First-principles data

Crystal  Space group  System  Functional  Remark  Result
O-vacancy–2F complex near the interface of an amorphous HfO2 overlayer on monolayer MoS2  -  1.1 Å into the a-HfO2 from interface 1  HSE06+D3(BJ)  one site in one model; the defect moves or rebonds away from this site; a lower structure may be missing; not checked against measurements  passivation reaction energy (negative if exothermic) exchanging atoms with F2 molecules (Fermi level at mid-gap of monolayer MoS2) -6.15 eV; passivation reaction energy (negative if exothermic) from 2 HF, releasing H2 (Fermi level at mid-gap of monolayer MoS2) -0.34 eV
an O vacancy near the interface of amorphous SiO2 on β-Ga2O3(-201)  -  1.0 Å into the β-Ga2O3 from interface 1, at a site bonded to 3 Ga + 1 Si, Fermi level at the VBM of β-Ga2O3, against O2 molecules  r2SCAN  one site in one model; not converged with the cell's size; not checked against measurements  formation energy (charge +2) 0.65 eV
Al(CH3CH(CH2)CH3)2(EtCp) adsorbed on Al-terminated Ni2Al3(10-11)  -  -  optB88-vdW//rev-vdW-DF2  the same calculation in rev-vdW-DF2 missed its lab check; an adsorbate's ring lies on the surface, and has nearly left its metal  adsorption energy (negative if bound) -2.29 eV; formation energy (against Al(s), CH4(g) and H2(g)) 9.53 eV
amorphous indium-gallium oxide (1:5 In:Ga)  -  O atom (bonded to 1 In and 3 Ga; to 1 In and 2 Ga without the defect; 3.89 Å from the defect) at an O vacancy (charge +2; the missing O was bonded to 3 Ga; nearest metals Ga at 2.1 Å, Ga at 2.3 Å, Ga at 2.7 Å, Ga at 2.7 Å and Ga at 3.8 Å)  r2SCAN  such values missed their lab check; a learned potential made the glass  quadrupole coupling C_Q of ¹⁷O -1.85 MHz; field-gradient asymmetry η 0.56
Zr(CH3)Br3 adsorbate on D0₂₃-type ZrAl3(110), Al termination  -  -  RPBE//rev-vdW-DF2  the same calculation in rev-vdW-DF2 missed its lab check  formation energy (against Zr(s), HBr(g), CH4(g) and H2(g)) -4.56 eV
oxidative addition reaction Pt(CH3)2(CO) + HI → PtH(CH3)2I(CO) in the gas phase  -  -  PW6B95-D3(BJ)//ωB97X-D3(BJ)  the same calculation in ωB97M-V missed its lab check on transition metals' reaction enthalpies; a species has a lower, rearranged form  reaction enthalpy at 298 K -71.4 kJ/mol
hexagonal Re  #194  Pd substitutional  optB86b-vdW on r²SCAN geometries  not checked against measurements  solution energy (against bulk Pd) 0.08 eV
the gas-phase protolysis Rh(Me-amd)(CO)2 + PH3 → Rh(PH2)(CO)2 + HMe-amd  -  HMe-amd: N,N'-dimethylacetamidine, Me-amd: N,N'-dimethylacetamidinate  ωB97M-V//ωB97X-D3(BJ)  this method missed its lab check on activation energies; the saddle lies below the separated products  activation enthalpy at 298 K (from separated reactants, singlet path) 35.6 kJ/mol
amorphous Ru35Ta65  -  melt-quenched  PBEsol  a learned potential made the glass  typical distance from Ru to the nearest Ru 2.72 Å; typical distance from Ru to the nearest Ta 2.53 Å; typical distance from Ta to the nearest Ta 2.76 Å
clean Mo(110) surface  -  surface Mo atom (bonded to 10 Mo, and to 2 C of the adsorbate; 0.1 Å above the adsorbate-free surface's top heavy atom; one of 2 alike) beside intact adsorbed SiPh(OMe)3, 0.65 nm⁻² coverage  r²SCAN ΔSCF on r²SCAN+rVV10 geometries  its lab check passed, but had no case like this  core-level Mo 3d5/2 binding energy (from the Fermi level, calibrated to one measured line) 227.75 eV; core-level Mo 3d5/2 binding-energy shift (relative to the substrate's own line) -0.15 eV; initial-state part of the Mo 3d5/2 shift (relative to the substrate's own line) -0.06 eV; final-state (screening) part of the Mo 3d5/2 shift (relative to the substrate's own line) -0.09 eV
hexagonal Pd2Si  #189  vacancy-assisted Ti migration, Pd-site substitutional–vacancy pair, vacancy also on the Pd site  RPBE on r²SCAN geometries  -  magnetic moment of Ti (at the transition state) 0.6 μB
amorphous multicomponent oxide with In, Ga and Zn cations in a mole ratio of 10:1:1  -  O atom (bonded to 2 In and 1 Zn; 2.78 Å from the defect) at an O vacancy (charge 0; the missing O was bonded to 2 Ga and 1 Zn; nearest metals Ga at 1.5 Å, Ga at 1.7 Å, Zn at 2.1 Å, Ga at 3.2 Å and In at 3.5 Å)  r2SCAN  such values missed their lab check; a learned potential made the glass; it may ionize in a larger cell  quadrupole coupling C_Q of ¹⁷O 3.26 MHz; field-gradient asymmetry η 0.44
zinc-blende SZn  -  substitutional Ir impurity at the Zn site, growth conditions chosen to minimise the dopant's formation energy, chemical potentials of 0 eV (Ir) and -1.12 eV (Zn) referenced to the elements  r²SCAN with HSE06 band edges  an unsure finite-size correction; not checked against measurements  formation energy with Fermi level at valence band top (charge +3) 1.02 eV
Ga7AlAs8  F-43m  Te on As's site, an ordered alloy, on the 16e site with 4 Ga neighbours at a mean 2.46 Å  DD-RSH-CAM  a further charge may be stable; this method missed its lab check  highest stable charge 1 e; lowest stable charge 0.00 e
the product complex of the gas-phase abstraction Sc(N(CH3)2)3 + NH2 → Sc(CH3NCH2)(N(CH3)2)2 + NH3  -  doublet  ωB97X-D3(BJ)  -  entropy at 298 K and 1 bar relative to the separated reactants -120.5 J/(mol K); Sc-N distance (additional bond between the two reactants) 2.34 Å; Sc-N Mayer bond order (additional bond between the two reactants) 0.34; total Hirshfeld charge on the first reactant's atoms -0.10 e; net spin population on the first reactant's atoms 0.98
rhombohedral O6Pb2TiZr  #160  substitutional Li impurity at the Zr site  HSE06  a further charge may be stable  lowest stable charge -3 e
WOF4* → WOF3* + F* on the Si-terminated tetragonal WSi2(112) surface with 3.2 N(CH3)2/nm² preadsorbed  -  A = 1.24 nm²  harmonic transition-state theory on rev-vdW-DF2  this method missed its lab check on clean surfaces' barriers; any barrier to entering the layer is left out; DFT didn't follow the whole path; may be too fast, as any rise to the separated fragments isn't counted  log10 of the reaction probability per collision from the gas (300 °C, if the layer doesn't block it) -2.8
the reaction TiCpCl3* → TiCpCl2* + Cl* on Si-terminated C49-TiSi2(021) (axes a < c < b)  -  -  harmonic transition-state theory on optB88-vdW//rev-vdW-DF2  the same calculation in rev-vdW-DF2 missed its lab check on barriers; an adsorbed state has a lower form, perhaps behind a barrier; DFT didn't follow the whole path  log10 of the forward rate constant in s⁻¹ (200 °C) 10.6; log10 of the forward rate constant in s⁻¹ (300 °C) 10.9; log10 of the forward rate constant in s⁻¹ (400 °C) 11.1
a-Al2O3 with F coverage of 7.2 nm⁻²  -  C atom (bonded to H, 2 C and Mg; C-C 1.40 to 1.43 Å, C-Mg 2.42 Å) of intact adsorbed MgCp2, 0.90 nm⁻² coverage  r²SCAN+rVV10  one small patch, and a learned potential made the glass; the surface is metastable, as it has a lower form; partly dissociated, with a bond stretched by over 18%; a bond of the surface opens  bond length C-H 1.09 Å; height above the adsorbate-free surface's top heavy atom 2.2 Å
cubic BP  #216  substitutional P on the B site at the B-core 30° Shockley partial, Burgers vector 1/6⟨112⟩, line along ⟨110⟩, glide plane (111), core structure: glide set, with its core atoms paired along the line, one defect per 12.8 Å of line  r2SCAN  -  distance from P to its nearest atom (in the bulk, charge +2) 2.16 Å; Löwdin charge of P (in the bulk, charge +2) 0.34 e
(Sr, Si)-codoped GaN in the rocksalt structure (4.17% and 4.17% of cation sites, respectively)  -  no applied stress, one SQS realization with cell contents Ga44Sr2Si2N48  r²SCAN+rVV10  the same calculation in HSE06 missed its lab check  computed band gap (counting any defect levels) 0.85 eV
reaction Ni(CH2CHCH2)(Cp)* → Ni(cyclo[CCHCHCHCH])(CH2CHCH2)* + H* on Ni/Si-terminated NiSi(111) precovered with 2.6 H per nm²  -  A = 1.16 nm²  RPBE//rev-vdW-DF2  the layer rearranges into a higher form than its reference, and a lower one may exist  energy of the transition state less that on the clean surface, both relative to the gas 0.27 eV
Lu-doped polar orthorhombic HfO2 (Pca2₁) with Lu on 6.25% of cation sites and charge-compensating vacancies on 1.56% of O sites  -  (111) layer under equibiaxial strain of -2%, one Hf30Lu2O63 special quasi-random cell, domain-wall-free polarization reversal through the tetragonal phase  PBEsol  not checked against measurements  switching barrier 49.5 meV per formula unit; energy of the reversed state relative to the start, with the dopants left in place 11.3 meV per formula unit; spontaneous polarization (half the charge switched along c) 53.2 μC/cm²
amorphous HfO2 on an amorphous InGaZn4O7 substrate  -  Hf atom (bonded to 6 O at 2.02 to 2.35 Å and 1 F at 2.17 Å; bonded to the added F; 2.9 Å into the amorphous HfO2 from the interface) at an O vacancy with added F (charge +1; 1.8 Å into the amorphous HfO2 from the interface) in a stack  r²SCAN ΔSCF on HSE06 geometries  atoms' shifts narrowly missed their lab check; one small model of the interface; the frozen core made Hf's shifts 21% too large in test molecules  core-level Hf 4f binding-energy shift (relative to the mean line inside the amorphous HfO2 without the defect) 0.27 eV
product complex of the gas-phase protolysis Ru(acac)3 + HCl → Ru(acac)2Cl + Hacac  -  doublet; Hacac: acetylacetone (enol), acac: acetylacetonate  ωB97X-D3(BJ)  -  Ru-O distance (bond that the reaction breaks) 2.09 Å; Ru-O Mayer bond order (bond that the reaction breaks) 0.28; H-Cl distance (bond that the reaction breaks) 4.19 Å; H-Cl Mayer bond order (bond that the reaction breaks) 0.00; Ru-Cl distance (bond that the reaction forms) 2.31 Å; Ru-Cl Mayer bond order (bond that the reaction forms) 0.92
amorphous multicomponent oxide with In, Ga and Zn cations in a mole ratio of 1:4:1  -  O atom (bonded to 1 In, 1 Ga and 1 Zn; 2.72 Å from the defect) at an O vacancy holding one H (charge +1; as H on metal; the missing O was bonded to 1 In and 2 Ga; nearest metals Ga at 2.0 Å, In at 2.1 Å, Ga at 2.2 Å, Ga at 3.1 Å and In at 3.6 Å)  LAK on r²SCAN geometries  such values missed their lab check; a learned potential made the glass  quadrupole coupling C_Q of ¹⁷O 5.42 MHz
abstraction reaction SiBr4 + GeH3 → SiBr3 + GeH3Br in the gas phase  -  -  ωB97M-V//ωB97X-D3(BJ)  this method missed its lab check on activation energies  activation enthalpy at 298 K (from separated reactants, doublet path) 49.0 kJ/mol
hexagonal Co  #194  tensile axis ∥ [10-11], all other σ_ij = 0  PBEsol  -  transverse strain (perpendicular to the load and to [-12-10], at 8.8% tensile strain) -10.4 %; transverse strain (perpendicular to the load and to [-12-10], at 10% tensile strain) -12.1 %
Ga2O3 (amorphous)  -  O atom (bonded to 3 Ga; 2.43 Å from the defect) at interstitial H (charge +1; as a hydroxyl; nearest metals Ga at 2.4 Å, Ga at 2.5 Å, Ga at 2.5 Å, Ga at 2.6 Å and Ga at 3.0 Å)  r2SCAN  such values missed their lab check; a learned potential made the glass  quadrupole coupling C_Q of ¹⁷O 4.32 MHz; field-gradient asymmetry η 0.85
CHC adsorbed on Al/Cu-terminated η2-CuAl(001) (axes b < c < a)  -  -  RPBE//rev-vdW-DF2  the same calculation in rev-vdW-DF2 missed its lab check  formation energy (against CH4(g) and H2(g)) 4.03 eV
amorphous indium-gallium oxide (3:1 In:Ga)  -  In atom (bonded to 6 O; 3.79 Å from the defect) at interstitial H (charge +1; as a hydroxyl; nearest metals In at 2.4 Å, In at 2.4 Å, In at 2.8 Å, In at 2.9 Å and In at 2.9 Å)  r2SCAN  such values missed their lab check, which had only other elements; a learned potential made the glass  quadrupole coupling C_Q of ¹¹⁵In -337 MHz; field-gradient asymmetry η 0.51
a Ga dangling bond (backed by three N) with added SH near the interface of Al2SiO5 on GaN(0001)  -  0.8 Å into the GaN from interface 1, the Ga face, (0001), of GaN against Al2SiO5  HSE06  one site in one model; the site was built around H, so may be tight; a lower structure may be missing; the passivant also bonds to other atoms; includes a wider rearrangement of the stack; its depth differs with its charge; not checked against measurements  passivation reaction energy (negative if exothermic) exchanging atoms with orthorhombic S8 and H2 molecules (Fermi level at mid-gap of GaN) 1.17 eV; passivation reaction energy (negative if exothermic) from H2S, releasing 1/2 H2 (Fermi level at mid-gap of GaN) 1.60 eV